Computed values

Within HSE06, a Ge atom occupying a Bi lattice site (Ge_Bi) in alpha-Bi2Te3 is found to have a shortest Ge–Te bond length, q = +1 of 2.66 angstrom and a Ge off-site displacement, q = +1 of 0.76 angstrom.